Calculated properties

an O vacancy in amorphous In-Zn oxide (In:Zn = 1:3), 153-atom sample no. 1 / r2SCAN meta-GGA (remark: a learned potential made the glass; not checked against measurements; the RPA puts such levels lower in energy) / energy separation E_C − E_T for the +2/0 transition between the lowest-energy sites of the two charge states -0.70 eV
gas-phase dissociative ionization e⁻ + SiF2(NHtBu) → SiF(NHtBu) + F⁺ + 2 e⁻ / CCSD(T)//ωB97X-D3(BJ) (remark: not checked against measurements) / thermochemical threshold E_th(0 K) 21.84 eV
HCl/a-InGaZnO4 (coverage 6.0 nm⁻², clean starting surface), 1.16 nm² cell / r²SCAN+rVV10 (remark: a rebuilt layer, which a real surface needn't reach; one patch of a glass that a learned potential made) / average Bader charge on added Cl atoms coordinated to 1 Ga -0.60 e / mean Cl-Ga bond distance for added Cl coordinated to 1 Ga 2.164 Å
cobalt interstitial in amorphous Y2Si2O7, charge +1, Fermi level at mid-gap, mean over cells' lowest sites / r2SCAN meta-GGA (remark: not checked against measurements; a learned potential made the glass) / solution energy with respect to elemental bulk Co 1.57 eV / solution energy relative to a free cobalt atom -3.06 eV
MoSi2 [I4/mmm], Cl trapped at a vacancy of Mo, Cl next to 5 Si / r²SCAN+rVV10 on rescaled r²SCAN geometries (remark: not checked against measurements) / interstitial Cl–vacancy binding energy without zero-point correction (positive = attractive) 5.92 eV / E_b(Cl–vacancy) for interstitial Cl (positive = bound, incl. r²SCAN ZPE) 5.93 eV
rutile germanium(IV) oxide [P4_2/mnm], Ni(Ge), charge -2, spin 1, about D2h symmetry, nucleus: Ge with 6 O at 1.81 to 1.93 Å, 2.84 Å from the atom with the most spin, mean of 2 alike / DD-PBE0 on HSE06 geometries / nuclear quadrupole coupling constant C_Q of ⁷³Ge -30.8 MHz / site spin magnetisation (Voronoi-cell integration) 0.000 electrons
corundum (aluminum(III) oxide), Os(Al), charge +3, spin 1, about C1 symmetry, nucleus: O with 1 Os at 1.83 Å and 3 Al at 1.93 to 2.17 Å, 1.83 Å from the atom with the most spin / HSE06 hybrid DFT (remark: the sign means little, as η is near 1) / oxygen-17 quadrupole coupling constant (QCC) -2.82 MHz / EFG asymmetry parameter η 0.90
an Al vacancy near the interface of SiO2 on the polar faces of Al0.25Ga0.75N, 5.9 Å into the Al0.25Ga0.75N from interface 1, the metal face, (0001), of Al0.25Ga0.75N against SiO2, at a site bonded to 4 N / HSE06 hybrid DFT (remark: one site in one model; the defect moves or rebonds away from this site) / total spin magnetic moment (q = +2) 1 μ_B / minimum nitrogen–nitrogen separation across the vacancy in the +2 charge state 1.42 Å / largest Hirshfeld-projected spin on any one atom, an N atom, charge state +2 0.59 μ_B
diffusion of the interstitial Cl along the Σ7 (21-30) twin boundary in WC-type TaN / r2SCAN meta-GGA (remark: not checked against measurements; a path might leave an antisite behind) / diffusion barrier along [4-510] 6.89 eV
gaseous Co(CO)(NO)(SMe2), name: carbonyl(dimethyl sulfide)(nitrosyl)cobalt / G0W0@ωB97X-D3(BJ)//ωB97X-D3(BJ) (remark: not checked against measurements; spin-contaminated) / binding energy of the occupied level numbered 13 from the HOMO, degenerate sets counted once 12.9 eV / binding energy of the occupied level numbered 14 from the HOMO, degenerate sets counted once 13.7 eV / binding energy of the occupied level numbered 15 from the HOMO, degenerate sets counted once 13.8 eV / binding energy of the occupied level numbered 16 from the HOMO, degenerate sets counted once 14.8 eV / binding energy of the occupied level numbered 17 from the HOMO, degenerate sets counted once 15.0 eV / binding energy of the occupied level numbered 18 from the HOMO, degenerate sets counted once 15.1 eV
rhodium monosilicide [Pnma], bound He–vacancy pair, with the vacancy on the Rh site,, He next to 6 Si and 4 Rh, including the vacancy's formation, He taken from He gas, removed Rh referred to the pure element / PBEsol on rescaled r²SCAN geometries (remark: not checked against measurements) / energy of solution ΔE_sol (ZPE not included) 4.31 eV / dissolution energy with r2SCAN zero-point correction 4.41 eV
bare diamond(100), with symmetric dimers (2×1), Cl atom (in BCl2; bonded to B; one of 2 alike) of reacted BCl3 (split into BCl2 (on C) and Cl (on C)), coverage 0.99 per nm² / r²SCAN+rVV10 (remark: other products may be lower) / length of the Cl–B bond 1.75 Å / height above the topmost non-hydrogen atom of the adsorbate-free surface 2.4 Å
N solute in the Σ19 (331)/[1-10] symmetrical tilt grain boundary of fcc Cu, one solute atom per 1.11 nm² / DFT (PBEsol) (remark: only its sign in r2SCAN was checked against measurements) / solute-induced change in the work of separation per solute atom in the Rice-Wang model, lowest-energy site on either fracture surface (negative = embrittling) -0.38 eV
antipolar orthorhombic (Pbca) ZrO2 with Zn on 3.12% of the cation sites and compensating vacancies on 1.56% of the O sites, clamped to the polar phase's (001) plane at -2% biaxial strain, in its own lowest orientation, one quasi-random Zr31ZnO63 cell / HSE06 on r²SCAN+rVV10 geometries (remark: not checked against measurements) / top of the occupied states relative to that of the polar orthorhombic Pca2_1 film, anion-aligned -0.11 eV / E_CBM − E_CBM(polar Pca21 film), aligned at the anions -0.06 eV
Ga-Zn-O in the amorphous phase (Ga:Zn at. ratio 1:2), Zn atom (with a share of the trapped electrons; neighbours O at 1.91, 2.05 and 2.31 Å; nearest metal Zn at 2.34 Å; 4.9 Å from the defect) at interstitial H (charge -1; as a hydroxyl; nearest metals Zn at 2.4 Å, Zn at 2.4 Å, Zn at 2.4 Å, Zn at 2.7 Å and Ga at 2.9 Å) / LAK ΔSCF on r²SCAN geometries (remark: not checked against measurements; a learned potential made the glass; it may ionize in a larger cell; metals trap two of the electrons, and in HSE06 such forms are almost never as stable as charge +1; includes a lasting rearrangement of the glass; without the cell's charged background, about 0.2 eV higher per unit of positive charge) / Zn 2p BE shift vs. mean Zn BE of the defect-free film -0.42 eV
a Ga dangling bond (backed by two As and one O) with Ge in place of the Ga near the interface of Al2O3 on cation-terminated In0.5Ga0.5As(001), 0.3 Å into the In0.5Ga0.5As from interface 2, the lower cation-terminated (001) face of In0.5Ga0.5As against Al2O3 / TASK (remark: one site in one model; shallow levels aren't counted) / stable charge state for E_F from E_V to E_C in In0.5Ga0.5As 0.00 e
one niobium atom on free-standing monolayer 1H-MoTe2 with oxygen in place of one tellurium of the upper face, at its deepest site / r²SCAN+rVV10 / z coordinate relative to the sheet's mid-plane 0.05 Å / Bader charge of Nb 1.23 e / μ_Nb (Hirshfeld) 0.13 μ_B / total magnetic moment 1 μ_B / closest Nb–O distance 2.22 Å / closest Nb–Mo distance 2.60 Å
In-Zn-O in the amorphous phase (In:Zn at. ratio 5:1), O atom (bonded to 3 In and 1 Zn; 2.86 Å from the defect) at interstitial H (charge -1; as H on metal; nearest metals Zn at 1.7 Å, In at 1.9 Å, In at 2.3 Å, In at 3.1 Å and In at 3.4 Å) / HSE06 on r²SCAN geometries (remark: such values missed their lab check; a learned potential made the glass; usually not the lowest form at this charge) / nuclear quadrupole coupling constant C_Q of ¹⁷O 1.37 MHz
IrO2 [P42/mnm], Cl trapped at a vacancy of Ir, Cl next to 4 O, including the vacancy's formation, Cl taken from Cl2 gas, removed Ir referred to the pure element / RPBE on rescaled r²SCAN geometries (remark: not checked against measurements) / energy of solution ΔE_sol (ZPE not included) 5.20 eV / dissolution energy with r2SCAN zero-point correction 5.23 eV
indium monophosphide, Ta(i), in the lowest form on its migration path / r2SCAN meta-GGA (remark: this method missed its lab check) / relaxation volume at charge +4, Fermi level at the top of the valence band 35.0 Å³ / relaxation volume of the defect with charge +4, electron chemical potential at the CBM 89.7 Å³
In-Ga-O in the amorphous phase (In:Ga at. ratio 2:1), O atom (bonded to 3 In and 1 Ga; 3.19 Å from the defect) at an O vacancy (charge +2; the missing O was bonded to 2 In and 1 Ga; nearest metals In at 2.0 Å, In at 2.1 Å, Ga at 2.4 Å, In at 2.9 Å and Ga at 3.4 Å) / r2SCAN meta-GGA (remark: such values missed their lab check; a learned potential made the glass; includes a lasting rearrangement of the glass) / nuclear quadrupole coupling constant C_Q of ¹⁷O -3.23 MHz / EFG asymmetry parameter η 0.71
Ti2AlC [P6_3/mmc], bound Cl–vacancy pair, with the vacancy on the Al site,, Cl next to 6 Ti and 6 Al / r2SCAN meta-GGA (remark: rough, from a coarse k-mesh) / relaxation volume -0.1 Å³
low quartz (silicon(IV) oxide), nearest-neighbor Li(i)–Mg(Si) pair, net spin 2 μB at charge +1 and 1 μB at charge 0 / HISS (remark: the spin is unsure) / generalised configuration coordinate offset ΔQ between the +1 and 0 charge states 2.10 amu^½ Å / maximum atomic displacement between charge states +1 and 0 0.17 Å
Ru(10-11) with subsurface interstitial C, 1.5 C atoms/nm², most stable site 2.15 to 4.3 Å deep / rev-vdW-DF2 (remark: this method missed its lab check on pure metals) / absorption energy (C referenced to gas-phase CH4 − 2 H2, negative = exothermic) 2.54 eV / ΔE relative to on-surface C 2.05 eV